r²SCAN+rVV10 predicts that Tl3TmY2Te6 [C2/m] has a me*[100] of 0.41 m0, an electron effective mass along b of 0.43 m0 and an electron effective mass perpendicular to the ab plane of 4.6 m0.
r²SCAN+U gives SrMn(AsO4)2 [C2/m] an electron effective mass along b of 13 m0 and a [10−1]-direction electron mass of 14 m0.
r²SCAN gives Na2AcAlH8 [P2/m] a conduction-band effective mass at 11° from the a axis of 0.26 m0, an electron mass 11° off the ab-plane normal of 0.92 m0 and an electron effective mass along b of 1.8 m0.
r²SCAN predicts that NaYCd2O4 [I4/mmm] has an electron eff. mass (ab plane) of 0.24 m0 and an electron m* (∥ c) of 0.22 m0.
r²SCAN+rVV10 predicts that C5H7NO [P21/c] has an electron effective mass along b of 1.5 m0, an effective electron mass at 10° to the a* axis of 1.6 m0 and an effective mass of electrons at an angle of 10° to the crystallographic c axis of 16 m0.
r²SCAN+U gives SrInMoF6 [P-31c] an electron eff. mass (ab plane) of 1.1 m0 and an electron m* (∥ c) of 0.49 m0.
r²SCAN+rVV10 predicts that Fr3K(TeO3)2 [P-3m1] has an electron eff. mass (ab plane) of 1.1 m0 and an electron m* (∥ c) of 5.8 m0.
r²SCAN gives KCaAsO4 [Cmcm] a me*[100] of 0.45 m0, an electron effective mass along b of 0.51 m0 and an electron m* (∥ c) of 0.52 m0.